At the r2SCAN+rVV10//rev-vdW-DF2 level, SiHBr$_{3}$/TiSi(210) (Si termination, lattice parameters b < c < a) (remark: the same calculation in rev-vdW-DF2 missed its lab check; some starts fell apart, so it may be short-lived) shows an E$_{ad}$ (negative = bound) of -1.73 eV and a ΔE$_{f}$ (vs. HBr(g), SiH$_{4}$(g), H$_{2}$(g)) of -4.14 eV.
According to scalar-relativistic Hartree-Fock, an isolated pair of neutral Na and Pt atoms (lowest electronic state found, relative to the separate atoms) (remark: not checked against measurements; lacks spin-orbit coupling, which matters here) has an interaction potential at an internuclear distance of 0.9 Å of 160.4 eV, an interaction potential at an internuclear distance of 1 Å of 101.7 eV, an interaction potential at an internuclear distance of 1.1 Å of 64.84 eV, an interaction potential at an internuclear distance of 1.2 Å of 41.84 eV, an interaction potential at an internuclear distance of 1.3 Å of 27.06 eV and an interaction potential at an internuclear distance of 1.4 Å of 17.56 eV.
At the HSE06 on r2SCAN geometries level, carbon replacing arsenic at the intrinsic stacking fault on the (111) plane in cubic AlAs (No. 216) (in the q = -1 charge state) (remark: not checked against measurements) shows a dopant segregation energy at the site closest to the fault plane, taken from the side of the polar fault with the lower dopant energy, negative values meaning segregation is favored of 0.035 eV and a dopant segregation energy at the most favorable site near the fault, taken from the side of the polar fault with the lower dopant energy, negative values meaning segregation is favored of 0.013 eV.
At the transition-state theory on PBEsol with r2SCAN+rVV10's prefactor level, a H monomer on Cu(110) (remark: the same calculation in r2SCAN+rVV10 missed its lab check on barriers; only a scale, as the barrier is under 3 kT) shows a rate constant k$_{hop}$(400 °C) per path, easiest direction of 2.2e+12 s⁻¹.
At the rev-vdW-DF2//r2SCAN+rVV10 level, the reaction Cl(g) → Cl(surface) on Si(111) with a full top-site Cl termination (one Cl per top Si atom) after adsorbing 6.9 Cl per nm² (1.15 nm² supercell) (remark: r2SCAN+rVV10 missed its lab check on metals; a rebuilt layer, which a real surface needn't reach) shows an average reaction energy from zero to this coverage of -2.56 eV.
At the r2SCAN+SOC + Boltzmann transport with a constant relaxation time level, hexagonal Zr$_{5}$CuSn$_{3}$ (No. 193) (structure optimized with r2SCAN) (remark: the same calculation in r2SCAN missed its lab check on Hall coefficients for a constant mean free path; a component's sign depends on the scattering that is assumed; may not be converged; so anisotropic that a polycrystal's value can lie far from the mean) shows a normal Hall coefficient at 295 K (low field along a, negative for n-type conduction) of -1.15 ×10⁻¹⁰ m³/C, a low-field ordinary R$_{H}$ (295 K, H ∥ c) of 3.08 ×10⁻¹⁰ m³/C and an ordinary ⟨R$_{H}$⟩ (295 K, B → 0, orientation average) of 0.259 ×10⁻¹⁰ m³/C.
According to ωB97M-V/SMD//B3LYP-D4 with no outer waters, aqueous [NiF2(H2O)4] (octahedral, triplet) has a HOMO eigenvalue of -10.110 eV, a LUMO energy (may be a diffuse state) of 0.619 eV, a Gibbs energy of solvation in a continuum solvent of -227.6 kJ/mol and an electric dipole moment of 13.82 D.
At the PBE0-D3(BJ)//ωB97X-D3(BJ) level, vapor-phase BH$_{3}$ addition to RuO$_{4}$ producing RuH(O)$_{3}$(BH$_{2}$O) (remark: not checked against measurements; a species has a lower, rearranged form) shows a molar reaction enthalpy Δ$_{r}$H at T = 298 K of -83.0 kJ/mol.